Simulation summary

| Formula | Symmetry | Functional | Formation energy [eV per atom] |
|---|---|---|---|
| C18H12Br2 | P2_1/c | r2SCAN+rVV10 | 0.03 |
| Ni-Pt-Zn compound NiPt2Zn | Cmmm | r²SCAN | -0.38 |
| La4Sb3Te | I4/mmm | r2SCAN+rVV10 | -1.64 |
| Cs2ZrAs2O8 | P-3 | r²SCAN | -2.19 |
| K2MnSe3 (potassium manganese selenide) | C2/c | r2SCAN+rVV10 | -1.03 |
| HfTi5N4 | C2/m | r²SCAN | -1.60 |
| C8H12O5 | P-1 | r2SCAN+rVV10 | -0.35 |
| ZrRb2TeS2 | Cmcm | r2SCAN+rVV10 | -1.61 |
| Y-Cu-Ag compound YCuAg | C2/m | r²SCAN | -0.27 |
| Hf-Pd-Al compound HfPd4Al5 | P4/mmm | r²SCAN | -0.81 |
| Tl2Mn(SO4)2·6H2O | P2_1/c | r2SCAN+U+rVV10 | -1.32 |
| Sc-Zr-Ni compound ScZrNi | Pnma | r²SCAN | -0.36 |
| CuNpO8Te2 | P-1 | r2SCAN+rVV10 | -1.67 |
| GaHfTa2N2 (gallium hafnium tantalum nitride) | P6_3/mmc | r²SCAN | -1.08 |
| Rh-Pt-Zn compound Rh2Pt6Zn | C2/m | r²SCAN | -0.15 |
| Cu-Au-Ga compound CuAu8Ga2 | C2/m | r²SCAN | -0.05 |
| K2PbVCl8 (potassium lead vanadium chloride) | P2/m | r2SCAN+U+rVV10 | -1.54 |
| LiHf2VF11 (lithium hafnium vanadium fluoride) | C2/m | r2SCAN+U | -3.76 |
| AuOsBr6 | C2/m | r2SCAN+rVV10 | -0.17 |
| Ru2CaGeC | Cmcm | r²SCAN | -0.35 |
| Pt8GeSi2 | C2/m | r²SCAN | -0.52 |
| La-Pt-Al compound La6Pt13Al4 | Im-3m | r²SCAN | -1.20 |
| Ca3RhO6 (calcium rhodium oxide) | R-3 | r²SCAN | -2.23 |
| RbNaPuS3 (rubidium sodium plutonium sulfide) | P2_1/m | r2SCAN+rVV10 | -1.64 |
| V-Pd-Au compound VPd5Au2 | Pbam | r²SCAN | -0.19 |
| RhLiP2O7 | P2_1 | r²SCAN | -2.06 |
| CsAl3Se8O21 | P-62c | r²SCAN | -1.45 |
| Fe-Co-Ga compound FeCo5Ga2 | I4/mmm | r²SCAN | -0.13 |
| RhCaPN | P4/nmm | r²SCAN | -1.24 |
| Sr2Cu2Cl7 (strontium copper chloride) | C2/m | r2SCAN+rVV10 | -1.83 |
| AmMg3P3 (americium magnesium phosphide) | P6_3/mmc | r²SCAN | -0.95 |
| Ga2PbCl2F6 | P-3m1 | r2SCAN+rVV10 | -2.39 |